Calculated properties

We ran DFT-r2SCAN on Ta2O2N (C2) and found that its E_form is -2.2 eV atom⁻¹.
We ran r2SCAN+rVV10 on Sc2VTe5 (R-3m) and found that its E_form is -1.0 eV atom⁻¹.
We ran DFT-r2SCAN on Sr2Ca2Ru5Os3As8 (P2, monoclinic) and found that its E_form is -0.6 eV atom⁻¹.
We ran DFT-r2SCAN on NiSi9 (P-3m1, trigonal) and found that its E_form is -0.1 eV atom⁻¹.
We ran r2SCAN+rVV10 on IrZn2Sb (P-3m1) and found that its E_form is -0.1 eV atom⁻¹.
When LuCoC (P4/nmm, tetragonal) is calculated with DFT-r2SCAN, the E_form is -0.2 eV atom⁻¹.
We ran DFT-r2SCAN on GaTaO2 (P2_1/m, monoclinic) and found that its E_form is -2.1 eV atom⁻¹.
When BaMn2O3 (Fdd2, orthorhombic) is calculated with DFT-r2SCAN, the E_form is -2.1 eV atom⁻¹.
We ran DFT-r2SCAN on In2WN4 (Pmma) and found that its E_form is -0.2 eV atom⁻¹.
We ran r2SCAN+rVV10 on In2RuMoSe6 (P1) (no spin) and found that its E_form is -0.6 eV atom⁻¹.
When Y2MgMoO6 (Pmmn, orthorhombic) is calculated with DFT-r2SCAN, the E_form is -3.1 eV atom⁻¹.
We ran DFT-HSE06 on Mg4V3O7 (R-3) and found that its E_form is -2.7 eV atom⁻¹.
When TiAu6 (P4/n, tetragonal) is calculated with DFT-r2SCAN, the E_form is -0.2 eV atom⁻¹.
When Zn2MnSnO6 (R-3m, rhombohedral) is calculated with r2SCAN+U+rVV10, the E_form is -1.6 eV atom⁻¹.
We ran r2SCAN+rVV10 on TaBF8 (P21) and found that its E_form is -3.3 eV atom⁻¹.
When Cu4Mo4S7 (Pc, monoclinic) (NSP calculation) is calculated with r2SCAN+rVV10, the E_form is -0.6 eV atom⁻¹.